formula	space group	functional	volume [Å³/atom]
LaGeO2(PO4)	P21/c	r2SCAN+rVV10	12
RhMo2Te4	P-1, no. 2	r2SCAN+rVV10	25
Na3AgPd2Te4	Pmn2_1, no. 31	r2SCAN+rVV10	26
Ca4SnO5	C2/m, no. 12	r2SCAN	15